We ran DFT-PBEsol on the neutral point defect v_O in LaPtAlO6 (lanthanum platinum aluminum oxide) (P312) (27-atom cell) and found that its density of states N(E) averaged over approximately E_F ± 0.4 eV is 0.588 states/eV per atom.
When Sn substituting for Ge in Ta2Ge (I4/mcm) (25% Sn) is calculated with DFT-PBEsol, the density of states N(E) averaged over approximately E_F ± 0.4 eV is 0.619 states/eV per atom.
We ran DFT (r2SCAN) on Ga substituting for Si (next to 4 Mo, 2 Si and 4 Ti) in Ti4Mo2Si5 (C2/c) (1 in 20) and found that its density of states N(E) averaged over approximately E_F ± 0.4 eV is 0.459 states/eV per atom.
We ran HLE17 on Ni5Al2Ge (nickel aluminum germanide) (C2/m) and found that its density of states N(E) averaged over approximately E_F ± 0.4 eV is 0.498 states/eV per atom.
We ran hybrid DFT (HSE06) on Pt4AlGa (Pmc21) and found that its density of states N(E) averaged over approximately E_F ± 0.4 eV is 0.305 states/eV per atom.
When V substituting for Pd in L12 PdCu3 (Pm-3m) (1 in 8) is calculated with SCAN+rVV10, the density of states N(E) averaged over approximately E_F ± 0.4 eV is 0.384 states/eV per atom, the spin polarization ratio near the Fermi energy is 5.79 %, the total magnetic moment per cell is 3.307 μB and the largest on-site spin moment is 2.146 μB.
When K2AgCuF6 (potassium silver copper fluoride) (I4/mmm) is calculated with v2-sregTM, the density of states N(E) averaged over approximately E_F ± 0.4 eV is 0.328 states/eV per atom.
When the neutral point defect v_Ni in Ti2NiAl intermetallic (P4/mmm) (32-atom cell) is calculated with DFT (r2SCAN), the density of states N(E) averaged over approximately E_F ± 0.4 eV is 1.031 states/eV per atom.
We ran revTPSS on the neutral point defect v_Ti in anti-rutile Ti2N (24-atom cell) and found that its density of states N(E) averaged over approximately E_F ± 0.4 eV is 0.606 states/eV per atom.
We ran DFT (r2SCAN) on the neutral point defect Ag_Sc in ScPdAuAg intermetallic (I-4m2) (32-atom cell) and found that its density of states N(E) averaged over approximately E_F ± 0.4 eV is 0.400 states/eV per atom.
When the point defect Ni_Mn in V3MnGa2C2 (vanadium manganese gallium carbide) (P3m1) (1 in 4) is calculated with DFT (r2SCAN), the density of states N(E) averaged over approximately E_F ± 0.4 eV is 0.427 states/eV per atom, the spin polarization ratio near the Fermi energy is -12.04 %, the total magnetic moment per cell is 7.743 μB and the largest on-site spin moment is 2.621 μB.
We ran DFT-PBEsol on the neutral point defect v_Cs (4-fold site) in Cs3OsO4 (cesium osmium oxide) (I4/mmm) (32-atom cell) and found that its density of states N(E) averaged over approximately E_F ± 0.4 eV is 0.527 states/eV per atom, its spin polarization ratio near the Fermi energy is 38.35 %, its total magnetic moment per cell is 2.992 μB and its largest on-site spin moment is 0.408 μB.
When Mg4IrPdIn2 (P-6m2) is calculated with r²SCAN+SOC, the density of states N(E) averaged over approximately E_F ± 0.4 eV is 0.426 states/eV per atom.
When the point defect Na_Mo in A15 Mo3Ge (1 in 24) is calculated with DFT-PBEsol, the density of states N(E) averaged over approximately E_F ± 0.4 eV is 0.510 states/eV per atom.
We ran SOGGA on Ce substituting for Ta in AlB2-type TaB2 (P6/mmm) (12.5% Ce) and found that its density of states N(E) averaged over approximately E_F ± 0.4 eV is 0.359 states/eV per atom.
We ran PBEsol+SOC on the point defect Ce_Nb (4-fold site) in γ-Nb4N3 (25% Ce) and found that its density of states N(E) averaged over approximately E_F ± 0.4 eV is 0.888 states/eV per atom.